Computed values

ωB97M-V/C-PCM//B3LYP-D4 predicts that the aqueous cleavage of the Si-N bond of Si(NH2)F2-N(SiH3)2 (a cluster model of silicon nitride) by H3PO4 with H3O⁺ (3 further explicit waters, etchant at 1 mol/L, its parts already together, associative path) (remark: this method missed its lab check) has a Gibbs free energy of the reactant complex relative to the separated reactants at 25 °C of 16.9 kJ mol⁻¹, a relative Gibbs energy of intermediate 1 (adduct, 25 °C, separated reactants = 0) of -14.2 kJ mol⁻¹, a relative free energy of TS2 at 25 °C (Si-O bond formation, separated reactants taken as zero) of -8.9 kJ mol⁻¹, a ΔG(separated reactants → adduct Int2) at 25 °C of -23.9 kJ mol⁻¹, a Gibbs free energy of TS3 (H transfer) relative to the separated reactants at 25 °C of 6.4 kJ mol⁻¹ and a G_rel of the 3rd intermediate (adduct, T = 25 °C, zero at isolated reactants) of -42.7 kJ mol⁻¹. LAK on r2SCAN geometries predicts that heavily doped β-Ga2O3 (C2/m) in which S occupies 1.11% of the O positions (N_S = 6.3×10²⁰ cm⁻³) (neutral dopants repeated periodically, site with 3 Ga neighbors of which 1 tetrahedral, r2SCAN lattice constants of the undoped host, SOC neglected) (remark: the same calculation in HSE06 missed its lab check; other states lie between the host-like edges) has a theoretical bandgap shift upon doping, measured between the host-like band edges of 0.109 eV. RPBE on r2SCAN geometries predicts that a Cd_C center in C2SiTi3 (P63/mmc) (remark: not checked against measurements) has a Cd impurity formation energy, referenced to bulk Cd and diamond of 7.15 eV. PBE0-D3(BJ)//ωB97X-D3(BJ) gives gaseous Cr(C2H4)(CO)5 (name: pentacarbonyl(ethylene)chromium) (remark: not checked against measurements) an electron affinity (adiabatic, anion in loosely held pieces) of 1.15 eV and a vertical detachment energy (VDE) of the anion as a loosely bound fragment complex of 2.53 eV. harmonic transition-state theory on optB88-vdW//rev-vdW-DF2 predicts that the reaction RhCl(CO)* → RhCl* + CO* on Si-terminated MnP-type RhSi(011) (axes b < a < c) precovered with 3.8 Cl per nm² (periodic surface cell of 1.58 square nanometres) (remark: the same calculation in rev-vdW-DF2 missed its lab check on clean surfaces' barriers; the barrier may be too high, as the path starts above the reactants' lowest state; the saddle has no imaginary mode on a rigid slab) has a log10 kf(200 °C) in s⁻¹ of 1.6, a log10 kf(300 °C) in s⁻¹ of 3.5, a log10 kf(400 °C) in s⁻¹ of 4.8 and a common logarithm of the rate constant of the back reaction in s⁻¹ per site, at 300 °C and unit coverages of 6.4. HISS predicts that silicon substituting for aluminum near the interface of amorphous Al2O3 on amorphous SiO2 (1.7 Å into the amorphous Al2O3 from interface 2, at a site bonded to 4 O, Fermi level at the VBM of amorphous Al2O3, against Si and fcc Al) (remark: one site in one model; a hybrid's energy for a metal is a doubtful reference; not checked against measurements) has an E_form(q = 0) of 3.36 eV. RPBE//r2SCAN+rVV10 predicts that the ligand transfer F* + SiCl4 → Cl* + SiFCl3, which hands Cl to the added Zr atom (originally bonded to 6 F; already with 2 Cl in place of as many F) on β-ZrF4(100) slab with one ZrF4 unit added (in-plane supercell area: 1.54 nm2) (remark: not checked against measurements; the product has a lower form) has an overall reaction energy, separated reactants to separated products of 0.10 eV and a product desorption energy of -1.23 eV. rev-vdW-DF2//r2SCAN+rVV10 predicts that the etch step (*N)2(*NH)SiCl + Cl2(g) → (*N)(*NH)SiCl2 + *NCl (Cl2 breaking the Si-N back bond (to *N)) on β-Si3N4(0001) slab capped with 6.0 NH2/nm² and 6.0 NH/nm² (lateral cell size: 1.50 nm²) (remark: not checked against measurements) has a ΔE_ads prior to reaction (< 0 when bound) of -0.76 eV, a reaction energy ΔEr (product relative to isolated reactants) of 2.82 eV and a ΔEr for the best of the sites examined (separated reactants to product) of 2.36 eV. LAK on r2SCAN geometries predicts that an O atom (bonded to 1 In and 2 Ga; 2.91 Å from the defect) at an O vacancy holding one H (charge -1; as H on metal; the missing O was bonded to 1 In and 3 Ga; nearest metals Ga at 1.7 Å, Ga at 1.9 Å, Ga at 2.2 Å, In at 2.5 Å and Ga at 3.4 Å) in amorphous indium gallium oxide with an atomic In:Ga ratio of 1:2 (remark: such values missed their lab check; a learned potential made the glass; it may ionize in a larger cell; metals trap two of the electrons, and in HSE06 such forms are almost never as stable as charge +1; the sign means little, as η is near 1) has a ¹⁷O quadrupole coupling C_Q (eQV_zz/h) of 4.44 MHz. r2SCAN+rVV10 on rescaled rev-vdW-DF2 geometries predicts that H substituting for one Al atom in the outermost atomic layer of Al-terminated RuAl(100) (H at the side of the vacancy, vacancy formation included) (remark: the same calculation in rev-vdW-DF2 missed its lab check on pure metals) has a replacement energy of Al by H, with ½ H2(g) as the H source and solid Al as the Al reservoir of 1.96 eV and a solute segregation energy (zero at the corresponding site 5.8 Å deep, negative where this site is more stable) of -2.29 eV. r2SCAN+rVV10 gives zinc blende Al0.75Sc0.25N with Be on 8.33% of the cation sites and O on 8.33% of the anion sites (stress-free, one quasi-random Al32Sc12Be4N44O4 cell) (remark: not checked against measurements) an a-axis length of 4.460 Å. HSE06 on r2SCAN geometries predicts that an interstitial Sc atom in amorphous hydrogenated silicon nitride, a-SiN:H, containing 20 at.% H (mean over the most stable site of each cell) (remark: not checked against measurements; the glass is a bond-switching model; the guest binds to a flaw of the glass in some cells) has a (3+/1+) charge transition level above the VBM of 1.43 eV and a (1+/0) charge transition level above the VBM of 3.66 eV.